First-principles data

Sc4Pd2AuIn (space group R-3m), (11-20) surface, 11.8 Å film
functional: DFT-PBEsol
work function: 3.73 eV